Simulation summary

DFT (r2SCAN) predicts that Y$_{3}$Zn$_{2}$Ga$_{7}$ (Cmmm, #65) has a density of states at the Fermi level of 0.37 per eV per atom.